compound & case & method & calculated minimum direct energy gap [eV] & measured \\
\hline
diamond (carbon) & at 16 GPa & HSE06@PBE & 7.061 & C (diamond, Fd-3m) at ambient pressure: smallest direct gap 7.5 eV (approximate) \\